Q: What does r2SCAN+rVV10 give for the reaction Si-O + HCl → Si-Cl + H-O of one molecule with one Si-O bond in a-SiOₓ (x = 1.5, Si44O66 model) (one 1.63 Å bond taken as typical, in a 156° Si–O–Si linkage with 4 O on the attacked Si and 2 Si on the leaving-group O, on reaching the transition state) (remark: the glass is a bond-switching model)?
A: The imag. freq. (rest of host fixed) is 97 cm-1, the r(Si_attacked–O_leaving) is 1.95 Å, the separation between the Si under attack and the incoming molecule's Cl is 2.40 Å, the distance between the attacking molecule's chlorine and the transferring hydrogen is 1.99 Å and the distance between the leaving-group oxygen and the transferring hydrogen is 1.00 Å.

Q: What does r2SCAN+rVV10 give for the reaction Ge-S + H2 → Ge-H + H-S of one molecule with one Ge-S bond in a-GeS2 (one 2.22 Å bond taken as typical, in a 106° Ge–S–Ge linkage with 4 S on the attacked Ge and 2 Ge on the leaving-group S, on reaching the transition state) (remark: a learned potential made the glass)?
A: The imag. freq. (rest of host fixed) is 1152 cm-1, the r(Ge_attacked–S_leaving) is 2.71 Å, the internuclear distance r between the target germanium and the molecule's hydrogen atom that attacks it is 1.78 Å, the interatomic distance between the reacting molecule's attacking H and the migrating H is 0.97 Å and the distance between the leaving-group sulfur and the transferring hydrogen is 1.72 Å.

Q: What does r2SCAN+rVV10 give for the reaction Al-O + NH3 → Al-NH2 + H-O of one molecule with one Al-O bond in amorphous Al3O3N (at one 1.98 Å bond picked as typical, with the attacked Al bonded to 3 O and 2 N, and the leaving O to 3 Al at angles of 88° and 123° to the bond, at the transition state) (remark: a learned potential made the glass; other bonds change too)?
A: The imag. freq. (rest of host fixed) is 160 cm-1, the r(Al_attacked–O_leaving) is 3.66 Å, the separation between the Al under attack and the incoming molecule's N is 1.93 Å, the distance between the attacking molecule's nitrogen and the transferring hydrogen is 1.24 Å and the distance between the leaving-group oxygen and the transferring hydrogen is 1.18 Å.

Task: estimate the r2SCAN+rVV10 result for the reaction Si-C + H2S → Si-SH + H-C of one molecule with one Si-C bond in amorphous SiOCN with 11% H (modelled as Si40O40N18C10H14) (at one 1.86 Å bond picked as typical, with the attacked Si bonded to 2 O, 1 N and 1 C, and the leaving C to 2 H and 2 Si at angles of 109°, 110° and 112° to the bond, at the transition state) (remark: the glass is a bond-switching model).
Answer: imag. freq. (rest of host fixed) 76 cm-1, r(Si_attacked–C_leaving) 2.21 Å, separation between the Si under attack and the incoming molecule's S 2.64 Å, distance between the attacking molecule's sulfur and the transferring hydrogen 2.13 Å and distance between the leaving-group carbon and the transferring hydrogen 1.18 Å

Task: estimate the r2SCAN+rVV10 result for the reaction Si-C + H2S → Si-SH + H-C of one molecule with one Si-C bond in organosilicate glass (SiCOH) with 25% of its bridges as Si-CH2-Si (Si32C16O48H32 model) (activated complex formed at one 1.84 Å bond taken as typical, where the attacked silicon bonds to 3 O and 1 C and the departing carbon to 2 H and 2 Si, making angles of 110°, 110° and 110° with the bond) (remark: the glass is a bond-switching model; other bonds change too).
Answer: imag. freq. (rest of host fixed) 321 cm-1, r(Si_attacked–C_leaving) 2.31 Å, separation between the Si under attack and the incoming molecule's S 2.83 Å, distance between the attacking molecule's sulfur and the transferring hydrogen 2.06 Å and distance between the leaving-group carbon and the transferring hydrogen 1.20 Å

Q: What does r2SCAN+rVV10 give for the reaction Te-O + NH3 → Te-NH2 + H-O of one molecule with one Te-O bond in a-TeO2 (one 1.99 Å bond taken as typical, in a 123° Te–O–Te linkage with 4 O on the attacked Te and 2 Te on the leaving-group O, on reaching the transition state) (remark: a learned potential made the glass; the attacked bond doesn't fully break)?
A: The imag. freq. (rest of host fixed) is 458 cm-1, the r(Te_attacked–O_leaving) is 2.50 Å, the separation between the Te under attack and the incoming molecule's N is 2.10 Å, the distance between the attacking molecule's nitrogen and the transferring hydrogen is 1.32 Å and the distance between the leaving-group oxygen and the transferring hydrogen is 1.14 Å.

Q: What does r2SCAN+rVV10 give for the reaction Zr-O + H2S → Zr-SH + H-O of one molecule with one Zr-O bond in a-ZrO2 (at the saddle point, site: 1.96 Å Zr–O bond selected for low product energy, Zr coordinated by 6 O, leaving O by 2 Zr, angle to the bond 146°) (remark: a learned potential made the glass; other bonds change too)?
A: The imag. freq. (rest of host fixed) is 386 cm-1, the r(Zr_attacked–O_leaving) is 2.26 Å, the separation between the Zr under attack and the incoming molecule's S is 2.77 Å, the distance between the attacking molecule's sulfur and the transferring hydrogen is 1.45 Å and the distance between the leaving-group oxygen and the transferring hydrogen is 1.40 Å.

Q: What does r2SCAN+rVV10 give for the reaction Si-N + HCl → Si-Cl + H-N of one molecule with one Si-N bond in a-Si4O5N2 (at one 1.84 Å bond picked for a low product, with the attacked Si bonded to 3 O and 1 N, and the leaving N to 3 Si at angles of 110° and 142° to the bond, at the transition state) (remark: a learned potential made the glass)?
A: The imag. freq. (rest of host fixed) is 223 cm-1, the r(Si_attacked–N_leaving) is 2.03 Å, the separation between the Si under attack and the incoming molecule's Cl is 2.47 Å, the distance between the attacking molecule's chlorine and the transferring hydrogen is 1.30 Å and the distance between the leaving-group nitrogen and the transferring hydrogen is 1.84 Å.

Q: What does r2SCAN+rVV10 give for the reaction Si-O + HBr → Si-Br + H-O of one molecule with one Si-O bond in a-SiOₓ (x = 1.75, Si40O70 model) (at the saddle point, site: 1.64 Å Si–O bond selected for low product energy, Si coordinated by 4 O, leaving O by 2 Si, angle to the bond 128°) (remark: the glass is a bond-switching model; other bonds change too; a higher saddle may lie on the way)?
A: The imag. freq. (rest of host fixed) is 607 cm-1, the r(Si_attacked–O_leaving) is 1.90 Å, the separation between the Si under attack and the incoming molecule's Br is 2.30 Å, the distance between the attacking molecule's bromine and the transferring hydrogen is 3.75 Å and the distance between the leaving-group oxygen and the transferring hydrogen is 1.46 Å.

Q: What does r2SCAN+rVV10 give for the reaction Si-O + H2 → Si-H + H-O of one molecule with one Si-O bond in borosilicate glass (Si30B8O72 model, Si:B = 15:4) (one 1.62 Å bond taken as typical, in a 136° Si–O–Si linkage with 4 O on the attacked Si and 2 Si on the leaving-group O, on reaching the transition state) (remark: the glass is a bond-switching model)?
A: The imag. freq. (rest of host fixed) is 915 cm-1, the r(Si_attacked–O_leaving) is 1.81 Å, the internuclear distance r between the target silicon and the molecule's hydrogen atom that attacks it is 1.65 Å, the interatomic distance between the reacting molecule's attacking H and the migrating H is 1.23 Å and the distance between the leaving-group oxygen and the transferring hydrogen is 1.08 Å.

Q: What does r2SCAN+rVV10 give for the reaction Si-C + H2 → Si-H + H-C of one molecule with one Si-C bond in hydrogenated amorphous silicon carbon nitride (SiCN:H) with 21 at.% H (model composition Si46N32C26H28) (at the saddle point for cleavage of one 2.09 Å bond selected for a low-lying TS, attacked Si coordinated to 2 N and 2 C, departing C to 1 H and 3 Si at 101°, 111° and 129° relative to that bond) (remark: the glass is a bond-switching model; other bonds change too)?
A: The imag. freq. (rest of host fixed) is 859 cm-1, the r(Si_attacked–C_leaving) is 2.63 Å, the internuclear distance r between the target silicon and the molecule's hydrogen atom that attacks it is 1.76 Å, the interatomic distance between the reacting molecule's attacking H and the migrating H is 0.90 Å and the distance between the leaving-group carbon and the transferring hydrogen is 1.67 Å.

Task: estimate the r2SCAN+rVV10 result for the reaction C=C + HCl → C(Cl)-CH of one molecule with one C=C bond in a-C:H with a hydrogen content of 36 at.% (simulation cell C96H54) (at one 1.37 Å bond picked for a low product, with the attacked C bonded to 1 H and 2 C, and the double bond's other C to 3 C at angles of 108° and 127° to the bond, at the transition state) (remark: the glass is a bond-switching model; the highest of 2 saddles).
Answer: imag. freq. (rest of host fixed) 281 cm-1, distance from the attacked C to the double bond's other C 1.50 Å, separation between the C under attack and the incoming molecule's Cl 2.39 Å, distance between the attacking molecule's chlorine and the transferring hydrogen 2.47 Å and distance from the double bond's other C to the transferred H 1.15 Å